Simulation summary

B substituting for Si in plane 3 (site 2, 4 Si neighbors) at the a-Ti0.50Si0.50/Si interface, sample 26 by DFT (r2SCAN) => added volume ΔV from the dopant -11.8 Å^3, remaining energy difference once the dopant is removed 0.0015 eV, absolute residual volume change after dopant removal 0.068 Å^3
B jump across Si(II)-O-Si(IV) bridge no. 19 (bond angle 144°) in model A of the SiO2/Si(001) interface at a strain of -1.2% by HSE06 (VASP, on a learned potential's structure, mesh: 2) => energy change ΔE of the diffusion jump 0.250 eV
(11-23) ruthenium grain boundary (form 2) with both the spacious and the compressed lattice site vacant by HSE06 (our DFT code, on a learned potential's structure, coarse mesh) => segregation energy normalized by the number of defects -1.73 eV, grain boundary energy (GBE) 3.886 J m-2
a Σ13(510) grain boundary in Cu with C in hole 2 by PET-MAD (a learned potential) => segregation energy normalized by the number of defects -0.56 eV, excess volume ΔV/A 0.373 Å
S-doped Cu Σ5(210) GB (interstitial site 1 + loose-site substitution) by r2SCAN (our DFT code, on a learned potential's structure, coarse mesh) => segregation energy normalized by the number of defects -1.44 eV
oxygen adsorbed on +1%-strained W(110) with a subsurface Mo layer by the mean of r2SCAN and BEEF-vdW => E_ads(O) from 1/2 to 1 ML -3.59 eV, energy change ΔE for reversing the order of the top two layers beneath an oxygen adlayer -0.13 eV atom⁻¹
Mo Σ3(112) grain boundary with a vacancy at the loose site (2-fold supercell) by DFT (r2SCAN) => segregation energy normalized by the number of defects -0.483 eV, grain boundary energy (GBE) 2.354 J m-2, excess volume ΔV/A 0.498 Å, specific grain boundary resistance 0.843 fΩ m²
gallium incorporated in the film on the Si site surrounded by 6 Ti and 4 Si atoms (site 20) in wide sample 3 of silicon contacted with amorphous Ti0.50Si0.50 by HSE06 + SOC => energy of segregation from the bulk -0.83 eV, ΔSBH for electrons 0.006 eV
adsorbed oxygen on a single-layer Pd skin on Tc(0001) by the mean of r2SCAN and BEEF-vdW => E_ads(O) at 1/4 ML -0.84 eV, differential O chemisorption energy (1/4 → 1/2 ML) 0.1 eV, E_ads(O) from 1/2 to 1 ML 1.26 eV, energy change ΔE for reversing the order of the top two layers beneath an oxygen adlayer -0.62 eV atom⁻¹
Σ = 13 (510) CSL boundary in copper (second configuration) containing an impurity atom of oxygen in interstice 2 by DFT (r2SCAN) => segregation energy normalized by the number of defects -1.01 eV, grain boundary energy (GBE) 0.57 J m-2, excess volume ΔV/A 0.582 Å, specific grain boundary resistance 0.57 fΩ m²
a Σ5 twist (100) grain boundary in W with N in hole 2 by DFT (r2SCAN) => segregation energy normalized by the number of defects -3.48 eV, grain boundary energy (GBE) 1.94 J m-2, excess volume ΔV/A 0.316 Å, specific grain boundary resistance 1.848 fΩ m²
a Σ5(310) grain boundary in Ir with Cl for its roomy atom by r2SCAN (our DFT code, on a learned potential's structure, mesh ang: 32) => segregation energy normalized by the number of defects -2.65 eV
oxygen on Rh(111) at +3% strain by HSE06 (our DFT code, free layers: 2, k points: 16, layers: 4) => E_ads(O) at 1/4 ML -2.16 eV, Φ(1/4 ML) − Φ(clean) 0.73 eV
In_Si point defect in layer 1 of Si0.5Ge0.5/a-Ti0.62(Si,Ge)0.38 interface sample 3 (site 1, coordination environment: 3 Ti, 2 Ge, 1 Si) by HSE06 + SOC => energy of segregation from the bulk -1.25 eV, ΔSBH for electrons -0.08 eV